Calculated properties

When Au2Sn2Sb [Cmc21] is calculated with HSE12s, the electronic DOS in a window of about ±0.2 eV centered on the Fermi energy is 0.364 states/eV per atom.

We ran DFT-PBEsol on the (110) surface plane of full-Heusler VCo2Ga (4.0 Å film) and found that its electronic DOS in a window of about ±0.2 eV centered on the Fermi energy is 1.236 states/eV per atom and its maximum atom-resolved spin moment is 0.000 μB.

We ran HSE12s on the (311) surface of Cr [Im-3m] (6.4 Å film) and found that its electronic DOS in a window of about ±0.2 eV centered on the Fermi energy is 0.624 states/eV per atom.

When PtPd6Ag2 [C2/m] is calculated with DFT-r2SCAN, the electronic DOS in a window of about ±0.2 eV centered on the Fermi energy is 1.357 states/eV per atom.

When Ag3Te2 [P-421m] is calculated with HSE12, the electronic DOS in a window of about ±0.2 eV centered on the Fermi energy is 0.647 states/eV per atom.

When the (110) surface plane of MgY2 [P4/mmm] (5.2 Å film) is calculated with DFT-PBEsol, the electronic DOS in a window of about ±0.2 eV centered on the Fermi energy is 1.648 states/eV per atom.

We ran DFT-HSE06 on a (010) slab of CaIr2B2 (about 9 Å thick, with Sr for the outermost Ca) and found that its electronic DOS in a window of about ±0.2 eV centered on the Fermi energy is 0.310 states/eV per atom.

We ran DFT-r2SCAN on the (11-20) surface plane of Zr3TiAs4 [P3m1] (7.5 Å film) and found that its electronic DOS in a window of about ±0.2 eV centered on the Fermi energy is 0.631 states/eV per atom.

We ran DFT-r2SCAN on Ca2ScPd3 [P4/mmm] and found that its electronic DOS in a window of about ±0.2 eV centered on the Fermi energy is 0.541 states/eV per atom.

We ran DFT-HSE06 on the (100) surface plane of Ti3Sn [I4/mmm] (8.0 Å film) and found that its electronic DOS in a window of about ±0.2 eV centered on the Fermi energy is 0.618 states/eV per atom.

We ran vdW-DF2 on the (110) surface plane of TiW8 [I4/mmm] (20.1 Å film) and found that its electronic DOS in a window of about ±0.2 eV centered on the Fermi energy is 0.540 states/eV per atom.

We ran DFT-HSE06 on Ta3NbP4 [Imm2] and found that its electronic DOS in a window of about ±0.2 eV centered on the Fermi energy is 0.121 states/eV per atom.

When the (110) surface of TiW3 [Fm-3m] (11.1 Å film) is calculated with DFT-r2SCAN, the electronic DOS in a window of about ±0.2 eV centered on the Fermi energy is 0.836 states/eV per atom.

When the (001) surface of Ru5PdGa6 [Immm] (12.7 Å film) is calculated with DFT-HSE06, the electronic DOS in a window of about ±0.2 eV centered on the Fermi energy is 0.446 states/eV per atom.

When the (10-10) surface plane of Sc2Fe3Si [P63/mmc] (4.2 Å film) is calculated with DFT-PBEsol, the electronic DOS in a window of about ±0.2 eV centered on the Fermi energy is 0.896 states/eV per atom, the spin polarisation in the vicinity of the Fermi level is -25.40 % and the maximum atom-resolved spin moment is 2.346 μB.

We ran DFT-r2SCAN on the (010) surface of Mg4La2PtPd [Amm2] (8.5 Å film) and found that its electronic DOS in a window of about ±0.2 eV centered on the Fermi energy is 0.726 states/eV per atom.

When the (010) surface plane of PtSeTe [C2/m] (8.0 Å film) is calculated with DFT-PBEsol, the electronic DOS in a window of about ±0.2 eV centered on the Fermi energy is 0.626 states/eV per atom.

We ran DFT-r2SCAN on the (110) surface plane of VAu3 [P4/nmm] (6.6 Å film) (remark: doubtful) and found that its electronic DOS in a window of about ±0.2 eV centered on the Fermi energy is 0.485 states/eV per atom, its spin polarisation in the vicinity of the Fermi level is 3.35 % and its maximum atom-resolved spin moment is 2.159 μB.

We ran DFT-PBEsol on the (010) surface plane of Mg2La3Pt2AuIn [Amm2] (19.7 Å film) and found that its electronic DOS in a window of about ±0.2 eV centered on the Fermi energy is 0.782 states/eV per atom.

When RuPt3 [P4/mmm] is calculated with r²SCAN+SOC (remark: doubtful), the electronic DOS in a window of about ±0.2 eV centered on the Fermi energy is 1.087 states/eV per atom.

We ran PBEsol+SOC on the (110) surface plane of RuCoCu2 [P4/mmm] (3.5 Å film) and found that its electronic DOS in a window of about ±0.2 eV centered on the Fermi energy is 1.289 states/eV per atom, its maximum atom-resolved spin moment is 1.848 μB and its maximum absolute local orbital moment is 0.127 μB.

When the (100) surface of CaPtCuGa2 [I-4m2] (4.1 Å film) is calculated with r²SCAN+SOC (remark: doubtful), the electronic DOS in a window of about ±0.2 eV centered on the Fermi energy is 0.506 states/eV per atom.

We ran rVV10 on a sheet of MoReS3Se [P2/m] (2 layers) and found that its electronic DOS in a window of about ±0.2 eV centered on the Fermi energy is 0.526 states/eV per atom.

We ran WC on a (110) slab of MgLaNiAl (about 8 Å thick (on the ordered crystal's own axes)) and found that its electronic DOS in a window of about ±0.2 eV centered on the Fermi energy is 0.700 states/eV per atom.